Computed values

1. zinc-blende GaSb, biaxially strained by -1.5% in the (111) plane: CHGNet 0.3.0+D3(BJ) (machine-learned potential) cell volume per atom 28.1 Å³ per atom
2. MgHgBi (F-43m, No. 216): DFT (PBE) (remark: doubtful) min. optical phonon freq. at Γ (imag. as negative) 73.54 1/cm
3. CSi<sub>3</sub> (P3m1, No. 156), biaxially strained by -0.5% in the (0001) plane: r2SCAN meta-GGA cell volume per atom 14.6 Å³ per atom
4. AlNO<sub>4</sub> (P3<sub>1</sub>21, No. 152): DFT (PBE) conduction-band effective mass 0.58 m_e
5. Sn2GeSiO8 (I-4): SevenNet-l3i5+D3(BJ) (machine-learned potential) elastic modulus C<sub>44</sub> 32.03 GPa
6. Hf<sub>4</sub>Cr<sub>5</sub>Mn<sub>3</sub> (P6<sub>3</sub>/mmc, No. 194): DFT (PBE) cell length a 5.017 Å, c-axis length 16.04 Å
7. CdP2 (Pa-3): PBE+D3(BJ) (remark: doubtful: it includes the strain energy of another functional's geometry) total energy with respect to the P43212 structure 290.2 meV per atom
8. SiGeO<sub>4</sub> (P1, No. 1), P = 4 GPa: DFT (PBEsol) conduction-band effective mass 0.54 m_e